Au3Cu3Ga in P63/m, (0001)-oriented surface, thickness t = 4.5 Å by DFT (PBEsol) -> surface formation energy 1.0 J/m²
Pt8Sb in I4/mmm, Sb_Pt (q = 0) (next to 11 Pt and 1 Sb), supercell size: 27 atoms by optB88-vdW -> average DOS within approximately ±0.4 eV of the Fermi level 0.821 states/eV per atom
MgAg2GeSe4 in I-4, (100)-oriented surface, thickness t = 14.8 Å by HISS -> calculated energy band gap 2.0 eV
Ta5WMo4 in P4/mmm, (110)-oriented surface, thickness t = 4.5 Å by HISS (remark: doubtful: it includes the strain energy of another functional's geometry) -> surface formation energy 3.3 J/m²
Ba8SbAs3H4 in I4mm by r2SCAN meta-GGA -> ΔEf -1.1 eV/atom
Ag3NO3Se in R3c, Be_N, site fraction 1/4 by r2SCAN meta-GGA -> substitution energy E_sub 0.5 eV
TiPtGe2 in Pmc21 by DFT (PBEsol) -> average DOS within approximately ±0.2 eV of the Fermi level 0.573 states/eV per atom
GdPdSb in P63mc by BEEF-vdW -> magnetic moment per atom 2.3 μB/atom
La4SbSe2S in Imma by PET-OMat-S (machine-learned potential) -> lowest zone-centre optic mode frequency (negative when imaginary) 58.47 1/cm
SiGeBi6O14 in C2 by SevenNet-l3i5 (machine-learned potential) -> elastic Debye temperature θD 297.1 K
InGa2P3 in P-4m2, V_Ga (q = 0) (site 1 of 2), supercell size: 24 atoms by r2SCAN meta-GGA -> mean outward NN displacement Δr around the defect -0.023 angstrom, maximum host-atom displacement 0.093 angstrom
lutetium stannate in Fd-3m by DFT (PBEsol) -> mean atomic volume 12 Å³/atom